First-principles data

Q: What does rev-vdW-DF2//r2SCAN+rVV10 give for the reaction O-SiMe2(NMe2)* → O-SiHMe2* + MeN=CH2 (β-hydride elimination; following O-H* + SiMe2(NMe2)2 → O-SiMe2(NMe2)* + HNMe2; the grafted Si is bonded to one O of the surface) on α-cristobalite SiO2(101) with 4.9 single silanols per nm² (1.63 nm² cell) (remark: not checked against measurements)?
A: The activation energy is 3.45 eV and the barrier for the back reaction of the adsorbed products is 1.42 eV.

Task: estimate the HSE06-D3(BJ)//r2SCAN+rVV10 with a ωB97M-V cluster correction result for the etch step (*Si)GeH2(OH) → *Si(OH) + GeH2(g) (GeH2 leaving) on H/Si(111) at a coverage of one H on every top-layer Si atom (1.15 nm² cell) (remark: r2SCAN+rVV10 missed its lab check on barriers; the products lie above the transition state; the saddle covers only part of the step).
Answer: activation energy 1.26 eV and overall activation barrier including desorption (largest uphill energy difference from any state to a later one) 1.48 eV